{"formula": "Y8IrZn2", "sg": "C2/m", "case": "(110) surface plane, thickness t = 4.8 Å", "xc": "r2SCAN", "E_surf [J/m^2]": 1.00}
{"formula": "Ga6Al2P5Sb3", "sg": "R3m", "case": "neutral Ga-on-Al antisite (site 2 of 2), 48-atom cell", "xc": "HSE06", "theoretical maximum gap around the Fermi energy [eV]": 0.308, "theoretical HOMO-LUMO gap [eV]": 0.308}
{"formula": "WV2IrO8", "sg": "Imm2", "case": "substitutional Mo impurity at the vanadium site (site 2 of 2), 1-in-6 replacement", "xc": "r2SCAN", "density of states within about 0.4 eV of the Fermi energy [states/eV per atom]": 0.197, "spin polarization near the Fermi level [%]": 80.55, "net spin magnetic moment per cell [μ_B]": 7.998, "highest spin moment of any atom [μ_B]": 1.480}
{"formula": "Y4GeSnSe2", "sg": "I-4m2", "case": "neutral Se-on-Ge antisite defect, 32-atom simulation cell", "xc": "BLYP", "density of states within about 0.4 eV of the Fermi energy [states/eV per atom]": 0.221}
{"formula": "Nb4WSi3", "sg": "I4/mcm", "xc": "optB88-vdW", "density of states within about 0.4 eV of the Fermi energy [states/eV per atom]": 0.575}
{"formula": "MgZrRuRh", "sg": "F-43m", "case": "(110) surface plane, thickness t = 8.9 Å", "xc": "HSE06", "theoretical electronic band gap [eV]": 0.00}
{"formula": "Mg2ZnS2Se", "sg": "Cmc21", "case": "(100) surface plane, thickness t = 6.0 Å", "xc": "PET-MAD-S 1.6+D3(BJ) (machine-learned potential)", "E_surf [J/m^2]": 0.80}
{"formula": "Cd3HgZn2S6", "sg": "P3m1", "xc": "HSE06", "theoretical maximum gap around the Fermi energy [eV]": 1.827, "theoretical HOMO-LUMO gap [eV]": 1.827}
{"formula": "BeZn3Se4", "sg": "R3m", "case": "(11-20) surface plane, thickness t = 7.8 Å", "xc": "HISS", "remark": "doubtful: it includes the strain energy of another functional's geometry", "E_surf [J/m^2]": 0.38}
{"formula": "Sn2SbAsSTe4", "sg": "C2/m", "xc": "r2SCAN+rVV10", "remark": "doubtful: it includes the strain energy of another functional's geometry", "ΔE_mix vs. P-3m1 Sn2Sb2STe4 and P-3m1 Sn2As2STe4 [meV/atom]": 4.226}
{"formula": "V2TiO5", "sg": "Cmcm", "case": "(001) surface plane, thickness t = 14.6 Å", "xc": "r2SCAN", "remark": "doubtful: the result may have an error that comes from the set-up or the analysis", "highest spin moment of any atom [μ_B]": 1.585}
{"formula": "wolframite NiWO4", "case": "substitutional As impurity at the W site, dopant: As, 25%", "xc": "r2SCAN+rVV10", "remark": "not the ground state", "net spin magnetic moment per cell [μ_B]": 7.005, "highest spin moment of any atom [μ_B]": 1.630}
{"formula": "Sc3InN4", "sg": "Pmmn", "case": "substitutional Mn impurity at the Sc site (site 2 of 3), 1-in-12 replacement", "xc": "HSE06", "theoretical maximum gap around the Fermi energy [eV]": 1.247, "theoretical HOMO-LUMO gap [eV]": 1.247, "net spin magnetic moment per cell [μ_B]": 4, "highest spin moment of any atom [μ_B]": 3.745}
{"formula": "ZnAl2Se4", "sg": "P-42m", "case": "Ga substituting for Zn, 1 in 8", "xc": "LC-ωPBE", "theoretical HOMO-LUMO gap [eV]": 4.647, "net spin magnetic moment per cell [μ_B]": 1, "highest spin moment of any atom [μ_B]": 0.297}
{"formula": "D03 Fe3Si", "case": "substitutional Mn impurity at the Fe site (next to 4 Fe and 4 Si), dopant: Mn, 4.17%", "xc": "r2SCAN", "density of states within about 0.4 eV of the Fermi energy [states/eV per atom]": 0.741, "spin polarization near the Fermi level [%]": -41.50, "net spin magnetic moment per cell [μ_B]": 53.19, "highest spin moment of any atom [μ_B]": 2.907}
{"formula": "Na2PtTe2", "sg": "Cmc21", "case": "substitutional P impurity at the Te site (5-fold site), 1-in-12 replacement", "xc": "r2SCAN", "net spin magnetic moment per cell [μ_B]": 1, "highest spin moment of any atom [μ_B]": 0.289}
{"formula": "SnPbCd8Se2Te8", "sg": "Cmmm", "xc": "r2SCAN", "formation enthalpy [eV atom⁻¹]": -0.43}
{"formula": "Ge3Si2", "sg": "I41/amd", "case": "neutral Si-on-Ge antisite (next to 4 Ge), 30-atom cell, Ge-rich", "xc": "PBEsol", "E_form [eV]": 0.00}
{"formula": "Sc5AlN6", "sg": "P-3m1", "case": "neutral O interstitial, 48-atom supercell, elemental reference states", "xc": "r2SCAN", "E_form [eV]": 0.65}
{"formula": "schreibersite (Fe2NiP)", "xc": "PET-OMat-S (machine-learned potential)", "formation enthalpy [eV atom⁻¹]": -0.39}
{"formula": "FeB-type ZrGe", "xc": "HSE06", "density of states within about 0.4 eV of the Fermi energy [states/eV per atom]": 0.233}
{"formula": "Zr4Ag", "sg": "I4/mmm", "case": "neutral C interstitial, 25-atom simulation cell", "xc": "r2SCAN+SOC", "density of states within about 0.4 eV of the Fermi energy [states/eV per atom]": 0.913}
{"formula": "Hf2AlGe4", "sg": "P-4m2", "xc": "r2SCAN+SOC", "remark": "doubtful: it includes the strain energy of another functional's geometry", "formation enthalpy [eV atom⁻¹]": -0.35}
{"formula": "ZrPd3Ge3Si", "sg": "Pm", "case": "neutral Si-on-Ge antisite (next to 4 Ge, 5 Pd and 1 Zr), 32-atom cell", "xc": "r2SCAN", "average outward displacement of the defect's nearest neighbors [Å]": -0.043, "maximum displacement of a host atom from its unrelaxed position [Å]": 0.092}
{"formula": "K4Pt2TeSe3", "sg": "Cm", "xc": "PET-OMAD-S (machine-learned potential)", "atomic volume [Å^3/atom]": 27.8}
{"formula": "NaLiBa2H6", "sg": "P4/mmm", "case": "neutral Na-on-Li antisite defect, 40-atom supercell, elemental reference states", "xc": "MACE-MPA-0 (machine-learned potential)", "E_form [eV]": 0.94}
{"formula": "Ca3Mg2Al", "case": "slab model of the (110) surface, about 11 Å thick, with lanthanum in place of the outermost calcium", "xc": "HSE06", "theoretical electronic band gap [eV]": 0.00}
{"formula": "AlSCl", "sg": "P3m1", "case": "isolated sheet, 3 layers thick", "xc": "r2SCAN", "remark": "doubtful", "valence band maximum below the vacuum level [eV]": 8.19}
{"formula": "Pd5AuCu2", "sg": "I4/mmm", "case": "substitutional Pt impurity at the Cu site, 1-in-8 replacement", "xc": "PBEsol", "density of states within about 0.4 eV of the Fermi energy [states/eV per atom]": 0.991}
{"formula": "Sc4Pt2PdCu", "sg": "R-3m", "case": "substitutional Ga impurity at the Pt site, 1-in-8 replacement", "xc": "PBEsol", "remark": "doubtful", "energy of substitution [eV]": 1.14}
{"formula": "NiAu2Zn", "case": "slab model of the (110) surface, about 8 Å thick, with silver in place of the outermost gold", "xc": "HSE06", "density of states within about 0.2 eV of the Fermi energy [states/eV per atom]": 0.358}
{"formula": "ZrSn2Se6", "case": "isolated sheet", "xc": "PBEsol", "valence band maximum below the vacuum level [eV]": 6.05}